When PdSc2Zr (P4/mmm) is calculated with SevenNet-0 (machine-learned potential) (remark: doubtful: it relaxed to a cell whose proportions differ from the given one's by over 8%), the volume is 21 Å³ per atom.
When SrSi2-type barium disilicide(001) (11.7 Å thick) is calculated with r2SCAN, the mean distance to the nearest neighbour is 2.683 Å, the distance between the film's outermost nuclei is 10.38 Å and the shortest distance between two atoms is 2.305 Å.
When a (001)-oriented film of As2BaIr (thickness ≈ 11 Å, indices referred to the ordered cell, Ni substituted for the outermost Ir) is calculated with HSE06, the computed band gap is 0.0 eV.
We ran PET-OMAD-S (machine-learned potential) on CdMgS3Zn (P6_3mc) and found that its bulk modulus is 62 GPa.